DFT results

- aluminium nitride (P6₃mc), ordered alloy with Si on 1 of 8 N sites, wurtzite phase, neutral Al₈N₇Si cell with P3m1 symmetry, sheared on the (101̄0) plane in the [1̄21̄0] direction, all other stresses relaxed to zero: r²SCAN true shear stress (at 21% shear strain) 11.8 GPa, true shear stress (at 24.5% shear strain) 12.7 GPa, true shear stress (at 26.6% shear strain) 12.9 GPa, true shear stress (at 27.4% shear strain) 12.9 GPa, true shear stress (at 28% shear strain) 12.9 GPa, true shear stress (at 28.9% shear strain) 12.6 GPa
- cubic diamond (carbon), vanadium interstitial defect, ground-state configuration along the migration path: PBEsol (remark: a rival form or path lies close; the same calculation in r2SCAN missed its lab check) lowest principal value of the elastic dipole (positive if it expands the crystal) (charge 0) 21.3 eV, middle principal value of the elastic dipole (positive if it expands the crystal) (charge 0) 45.1 eV, highest principal value of the elastic dipole (positive if it expands the crystal) (charge 0) 90.0 eV
- amorphous In-Ga-Zn oxide (In:Ga:Zn = 2:1:2), Ga atom (bonded to 4 O; to 5 O without the defect; 1.76 Å from the defect) at an O vacancy (charge 0; the missing O was bonded to 1 In, 1 Ga and 2 Zn; nearest metals Zn at 1.6 Å, Ga at 1.8 Å, Zn at 1.8 Å, In at 2.9 Å and Zn at 3.4 Å): HSE06 on r2SCAN geometries (remark: such values missed their lab check; a learned potential made the glass) quadrupole coupling C_Q of ⁷¹Ga 16.3 MHz
- the reaction CH3CHNHCH3* → CH3CNHCH3* + H* on Ni-terminated δ-Ni2Si(100) (axes b < a < c): optB88-vdW//rev-vdW-DF2 (remark: not checked against measurements) reaction energy (each species adsorbed separately) 0.37 eV
- reaction of Si(CH₃)(OSiH₃)₃ with NH₂OH in water to give CH₄ and Si(ONH₂)(OSiH₃)₃, undissociated species, c = 1 mol/L, pure H2O as implicit solvent only: DLPNO-CCSD(T)/CBS//B3LYP-D4 plus ωB97M-V/SMD solvation (remark: checked against only a few measurements) Gibbs energy of reaction at 25 °C -85.9 kJ/mol
- the aqueous reaction HF + SiH3Br → HBr + SiH3F, undissociated molecules at 1 mol/L in pure water, no explicit solvent: PBE0-D3(BJ)/SMD//B3LYP-D4 (remark: checked against only a few measurements; the continuum hydrates HF too weakly) Gibbs energy of reaction at 25 °C -18.2 kJ/mol
- C6H6 adsorbed on Mo(321): r2SCAN+rVV10//rev-vdW-DF2 (remark: the same calculation in rev-vdW-DF2 missed its lab check) adsorption energy (negative if bound) -2.82 eV, formation energy (against CH4(g) and H2(g)) 4.45 eV
- a single Mo adatom on Pd(100): transition-state theory on r2SCAN+rVV10 with PBEsol's prefactor (remark: this method missed its lab check on barriers; the adatom is metastable, as it's lower once it enters or rearranges the surface; functionals disagree on its spin; the slab's magnetism may be an artefact) rate per path of hopping in the easiest direction (25 °C) 5.1e-12 s⁻¹, rate per path of hopping in the easiest direction (100 °C) 3.4e-07 s⁻¹, rate per path of hopping in the easiest direction (250 °C) 0.11 s⁻¹, rate per path of hopping in the easiest direction (400 °C) 120 s⁻¹
- electron-impact fragmentation of CFBr₂I gas into the cation CFBrI⁺ and the atomic anion Br⁻: PBE0-D3(BJ)//ωB97X-D3(BJ) (remark: not checked against measurements) thermochemical threshold energy at 0 K 6.99 eV
- InF3(01-12), reaction In* + 3 F* + HI(g) → In vacancy + InF2I(g) + HF(g) at a top In atom (originally bonded to 6 F), 1.17 nm² cell: HSE06-D3(BJ)//r2SCAN+rVV10 (remark: r2SCAN+rVV10 missed its lab check on which materials etch) overall reaction energy per atom removed 3.71 eV
- an isolated pair of neutral Zr and Tc atoms, lowest electronic state found, head-on collision, by centre-of-mass energy: scalar-relativistic ωB97M-V (remark: not checked against measurements) distance of closest approach (at 1000 eV) 0.665 Å, distance of closest approach (at 3000 eV) 0.4727 Å
- V_O defect in amorphous InGaZnO₄ with a low density of 4.75 g/cm³, sample #8 (168 atoms), Fermi level at the CBM, relative to ½O₂: HSE06 (remark: a learned potential made the glass; not checked against measurements; corrected for the glass's own relaxation) formation energy at the most stable site (charge +2) 2.68 eV
- CoCp(CO)2 adsorbed on α-cristobalite SiO2(101) with 2.4 OSiMe3 and 2.4 OH per nm², molecular adsorption, coverage 0.61 nm⁻²: r2SCAN+rVV10 (remark: one of several forms of this termination) deformation energy of the surface 0.05 eV, deformation energy of the adsorbate 0.01 eV, interaction energy of the deformed adsorbate and surface -0.65 eV, nonlocal dispersion term of the adsorption energy -0.48 eV
- Cl atom transfer from adsorbed SiCl₂N(CH₃)₂ to the Si-terminated Mo₃Si(110) surface, leaving SiClN(CH₃)₂*: rev-vdW-DF2 Si-Cl distance in the transition state (breaking bond) 2.67 Å, magnitude of the transition state's imaginary frequency (rigid slab) 95 cm-1, net Bader charge on the adsorbate in the transition state -0.52 e, zero-point correction to the forward barrier -0.02 eV
- pair of neutral Mn and W atoms in vacuum, lowest electronic state found, relative to the separated-atom limit: scalar-relativistic ωB97M-V (remark: not checked against measurements) interaction energy (0.7 Å apart) 674.7 eV, interaction energy (0.8 Å apart) 373.7 eV, interaction energy (0.9 Å apart) 212.2 eV
- the aqueous oxidation of the Si-Ge bond of SiH2(OH)-Ge(SiH3)3 (a cluster model of SiGe) by peracetic acid, 3 further explicit waters, etchant at 1 mol/L, multistep oxidation: ωB97M-V/SMD//B3LYP-D4 (remark: this method missed its lab check; the change with temperature is unreliable; ωB97M-V's barriers for Ge and SiGe are far above those from measured etch rates) Gibbs energy barrier at 80 °C (largest rise from the reactants or any minimum reached first) 87.4 kJ/mol, log10 of the Eyring rate per bond in s⁻¹ (80 °C, 1 mol/L of etchant) -0.1
- amorphous HfO2 with 6.7 OH per nm², reaction Hf(NMe2)4 → HfC8H24N4(H)* (in which the surface's O-H bond parts, with what it took from the surface in brackets; Hf(NMe2)4 = tetrakis(dimethylamido)hafnium) at a full inhibitor layer of 1,3-dimethylimidazol-2-ylidene (bound by IMe + H* → C5H9N2*; 0.8 per nm²), 1.19 nm² cell: optB88-vdW//r2SCAN+rVV10 (remark: not checked against measurements; crowded by its periodic images; one patch of a glass that a learned potential made) activation barrier (from the adsorbed state) 0.71 eV
- bare Ru(0001), reaction [C6H6N]* + HfCp2Cl2 → Cl* + [C6H6N]Hf(C5H5)2Cl* (HfCp2Cl2 = dichlorobis(cyclopentadienyl)hafnium) at a full inhibitor layer of aniline (bound by aniline → C6H6N* + ½ H2; 1.9 per nm²), 1.57 nm² cell: optB88-vdW//r2SCAN+rVV10 (remark: not checked against measurements) transition-state energy (relative to the separated reactants) -0.71 eV, activation barrier (from the adsorbed state) 0.34 eV, reaction energy (from the separated reactants to the adsorbed products) -1.32 eV
- the gas-phase reaction Ga(acac)3 + HF → GaF(acac)2 + Hacac, acac: acetylacetonato: r2SCAN-D4//PBE0-D3(BJ) (remark: not checked against measurements; the barrier from the reactants' complex may be much higher) activation enthalpy at 298 K (one step, from separated reactants) 54.1 kJ/mol
- SiBr₂I₂ adsorbate on TaSi₂(101̄2), Si-terminated: detailed balance with unit sticking on r2SCAN+rVV10//rev-vdW-DF2 (remark: the same calculation in rev-vdW-DF2 missed its lab check on binding energies) log10 of the desorption rate constant in s⁻¹ (200 °C) 11.2, log10 of the desorption rate constant in s⁻¹ (300 °C) 12.2, log10 of the desorption rate constant in s⁻¹ (400 °C) 12.9
- a-Al₂O₃ slab with 7.2 surface OH per nm², reaction O-[C4H12NSi]* + AlMe3 → O-AlMe2* + [C4H12NSi]Me (AlMe3 = trimethylaluminium) at a full inhibitor layer of bis(dimethylamino)dimethylsilane (bound by SiMe2(NMe2)2 + H* → SiC4H12N* + C2H7N; 1.8 per nm²), less one molecule per cell,, at a gas pressure of 10 Pa, in a 1.11 nm² simulation cell: transition-state theory on optB88-vdW//r2SCAN+rVV10 (remark: not checked against measurements; from a constrained structure, not a true saddle; one patch of a glass that a learned potential made; other bonds change too; the slab has a lower form; with estimated vibrations) log10 of the net rate per site in s⁻¹, ignoring competing reactions (150 °C) -3.1, log10 of the net rate per site in s⁻¹, ignoring competing reactions (250 °C) 0.0, log10 of the net rate per site in s⁻¹, ignoring competing reactions (350 °C) 0.8
- single O vacancy in the near-interface region of an amorphous Al₂O₃/(2̄01)-oriented β-Ga₂O₃ structure, 1.4 Å into the amorphous Al2O3 from interface 1, total charge 0, reaction: the O vacancy + H2 → 2 H on its cations: r²SCAN (remark: one path at one site in one model; only H's modes are counted, with one too many at the saddle; not checked against measurements) zero-point correction to the forward barrier (with hydrogen) -0.100 eV, zero-point correction to the forward barrier (with deuterium) -0.071 eV, zero-point correction to the reverse barrier (with hydrogen) -0.159 eV, zero-point correction to the reverse barrier (with deuterium) -0.113 eV, zero-point correction to the reaction energy (with hydrogen) 0.059 eV, zero-point correction to the reaction energy (with deuterium) 0.042 eV
- abstraction SiH(CH₃)₃(g) + H(g) → SiH(CH₂)(CH₃)₂(g) + H₂(g): CCSD(T)//ωB97X-D3(BJ) (remark: the same calculation in ωB97M-V missed its lab check on activation energies) activation enthalpy at 298 K (from separated reactants, doublet path) 37.4 kJ/mol
- cubic nickel disilicide (Fm3̄m), C-for-Si substitution (C_Si): r²SCAN (remark: not checked against measurements; the real crystal may never be dilute in its defects) formation energy relative to that of C's most stable site (extreme Ni-rich limit, where a native defect costs no energy) 0.32 eV, formation energy relative to that of C's most stable site (extreme Si-rich limit, where a native defect costs no energy) 2.57 eV, formation energy relative to that of C's most stable site (chemical potentials midway between their two extremes) 1.45 eV
- Ru_5/TiC(100) (clean surface), energetically preferred 3D or upright adsorption geometry: r2SCAN+rVV10 shortest Ru-Ru distance within the cluster 2.53 Å, shortest distance to a surface C atom 2.07 Å, net Bader charge on the cluster 0.31 e, net Hirshfeld spin moment on the cluster 2.0 μB, adhesion energy against the free cluster frozen in this shape (positive if bound) 12.10 eV
- clean (111) surface of copper, full inhibitor layer of phenol (bound by phenol → C6H5O* + ½ H2), surface cell area 1.48 nm², 4.7 molecules nm⁻²: rev-vdW-DF2//r2SCAN+rVV10 (remark: r2SCAN+rVV10 missed its lab check on layers' densities and losses; the full layer is bonded otherwise than a lone molecule) mean reaction energy per molecule -0.41 eV, reaction energy of putting back the most weakly held molecule -0.49 eV
- P42/nmc tetragonal HfO₂, Dy on 12.5% of cation sites, compensating O vacancies on 3.12% of O sites, stress-free, Hf₂₈Dy₄O₆₂ SQS supercell, one configuration: LDA (remark: the same calculation in r2SCAN+rVV10 missed its lab check; the tetragonal cell is distorted, and is tetragonal only on average; the cell is held, and may deform if free) mean static permittivity (at fixed strain) 31.9, lowest principal static permittivity (at fixed strain) 29.3, middle principal static permittivity (at fixed strain) 31.0, highest principal static permittivity (at fixed strain) 35.5
- fragmentation of an isolated HfCl₃(OSiH₃) molecule into HfCl₃⁻ and SiH₃O upon electron attachment: PBE0-D3(BJ)//ωB97X-D3(BJ) (remark: not checked against measurements) thermochemical threshold energy at 0 K 4.73 eV
- loss of H⁻ from TaH₂ on gas-phase electron attachment to leave neutral TaH: ωB97M-V//ωB97X-D3(BJ) (remark: not checked against measurements; a ground state's spin is unsure) thermochemical threshold energy at 0 K 1.96 eV
- one B atom on free-standing monolayer h-BN with a single B vacancy: r2SCAN+rVV10 (remark: r2SCAN+rVV10 missed the one such barrier measured; the atom falls into the opening, which then holds it; leaving the opening costs more; changing places with one of the sheet's atoms may be far easier) barrier to pass through the sheet from where it lands 0.00 eV
- amorphous Si3N4 with 4.3 NH2 and 4.3 NH per nm², tetraisopropoxohafnium adsorbed on a full inhibitor layer of acetylacetone (enol) (bound by Hacac + NH2* → C5H7O2* + NH3; 3.4 per nm²), less one molecule per cell,, 1.16 nm² cell: ωB97M-V//r2SCAN+rVV10 (remark: not checked against measurements; crowded by its periodic images; one patch of a glass that a learned potential made; the slab has a lower form) molecular adsorption energy (negative if bound) -1.40 eV
- cubic Y2O3 (Ia-3), Nb on Y's site, on the 8a site with 6 O neighbours at a mean 2.28 Å: G0W0 from r2SCAN + r2SCAN relaxation energies (remark: less sure for a partly filled d or f shell; the host's gap may be too narrow; not converged with the cell's size; not checked against measurements) transition level above valence band (+2/+1) 3.85 eV